First-principles data

Q: What does GGA-PBEsol give for cubic Au7Ga (Fm-3m)?
A: The volume per atom is 16.9 Å³/atom.

Task: estimate the rigid-ion Morse (force field) result for trigonal Ca2CoO3 (P-3m1).
Answer: elastic stiffness coefficient c44 80.73 GPa, Poisson's ratio from the Hill-averaged bulk and shear moduli 0.300, polycrystalline longitudinal sound velocity 6.976 km s⁻¹, speed of sound (shear waves, polycrystal) 3.728 km s⁻¹ and ΘD (elastic) 537.5 K

Q: What does r²SCAN give for rhombohedral Hg4Se2Te5Zn3 (R3m) (biaxially strained by +1.6% in the (11-20) plane)?
A: The softest optical mode frequency at q = 0 (negative if unstable) is 15.39 cm^-1.

Q: What does rVV10 give for Al4SeS3Cl4 (P1)?
A: The bulk modulus B0 is 19 GPa.

Task: estimate the MACE-MPA-0 (machine-learned potential) result for orthorhombic AgAuSe6Sr2Y2 (Amm2) (remark: without LO-TO splitting).
Answer: maximum zone-center phonon frequency (no LO-TO splitting) 184 cm^-1

Q: What does HSE06+BSE give for orthorhombic BrCN (Pmmn) (at p = 8 GPa)?
A: The electron–hole binding energy of the lowest direct excitonic state is 1.247 eV, the lowest optically allowed excitonic transition energy is 4.946 eV and the refractive index n at 589 nm with electron-hole interaction is 2.083.

Task: estimate the HSE result for tetragonal AgCuZr (I4mm).
Answer: modulus of rigidity (Hill average) 34.08 GPa, E_VRH 93.44 GPa, elastic stiffness coefficient c11 134.9 GPa, elastic stiffness coefficient c12 126.7 GPa, elastic stiffness coefficient c13 94.81 GPa and elastic stiffness coefficient c33 185.2 GPa

Task: estimate the r²SCAN result for tetragonal Al2In (I4/mmm).
Answer: heat of formation 0.15 eV/atom

Task: estimate the HISS result for rhombohedral Mg2STe4Zn3 (R3m).
Answer: calculated band gap Eg 1.98 eV

Q: What does vdW-DF2 give for tetragonal CuGe3Sr (I4mm)?
A: The near-Fermi-level density of states (DOS, window half-width ≈ 0.2 eV) is 0.312 states/eV per atom.

Q: What does MACE-MPA-0 (machine-learned potential) give for tetragonal PtRu (P4/mmm) (shear strain of +1.8% between the [100] and [001] directions)?
A: The softest optical mode frequency at q = 0 (negative if unstable) is 136.2 cm^-1.

Q: What does r²SCAN give for Mg2CdZnSe4 (R3m)?
A: The heat of formation is -1.12 eV/atom.

Q: What does PET-MAD-S 1.6 (machine-learned potential) give for rhombohedral Ag6Ca3In2Sr (R3m)?
A: The elastic stiffness coefficient c44 is 15.22 GPa, the Poisson's ratio from the Hill-averaged bulk and shear moduli is 0.322, the polycrystalline longitudinal sound velocity is 3.412 km s⁻¹, the speed of sound (shear waves, polycrystal) is 1.749 km s⁻¹ and the ΘD (elastic) is 203.3 K.

Q: What does GGA-PBEsol give for orthorhombic AlCo2Lu2 (Immm)?
A: The heat of formation is -0.44 eV/atom.

Task: estimate the r²SCAN result for tetragonal Ag4La (I4/mmm).
Answer: heat of formation -0.19 eV/atom

Q: What does r²SCAN give for B3PAsSb (Cm)?
A: The conduction-band effective mass is 0.29 m₀.

Q: What does r²SCAN give for Hf3Zn2In (P4/mmm) (-0.5% uniaxial strain along [001])?
A: The softest optical mode frequency at q = 0 (negative if unstable) is 63.97 cm^-1.

Q: What does PET-OMat-S (machine-learned potential) give for orthorhombic As3GaIn3P (Amm2) (remark: without LO-TO splitting)?
A: The maximum zone-center phonon frequency (no LO-TO splitting) is 280 cm^-1.

Q: What does HISS+SOC give for rhombohedral O12WY6 (R-3) (biaxially strained by +3% in the (11-20) plane)?
A: The calculated band gap Eg is 5.23 eV.

Task: estimate the CHGNet 0.3.0 (machine-learned potential) result for tetragonal AlGe2Sb (I-42d) (biaxially strained by +0.8% in the (001) plane) (remark: doubtful: it relaxed to a cell whose proportions differ from the given one's by over 8%).
Answer: volume per atom 26.6 Å³/atom

Task: estimate the HSEsol result for orthorhombic B4P3Sb (Amm2) (ε_[001] = +0.75%, uniaxial).
Answer: calculated band gap Eg 0.95 eV

Task: estimate the GGA-PBEsol result for orthorhombic ZnSiO3 (zinc metasilicate) (Amm2) (cell parameters taken from ZnGeO3) (remark: without LO-TO splitting).
Answer: maximum zone-center phonon frequency (no LO-TO splitting) 906 cm^-1

Q: What does r²SCAN give for cubic CsN4RbV2 (F-43m) (+2% uniaxial deformation along [110], cell otherwise fixed)?
A: The strain-induced change in total energy is 4.000 meV atom⁻¹ and the stress along the uniaxial loading direction (positive for tension) is 3.571 GPa.

Task: estimate the r²SCAN result for tetragonal CuIn4Ni (P4/mmm).
Answer: near-Fermi-level density of states (DOS, window half-width ≈ 0.2 eV) 0.341 states/eV per atom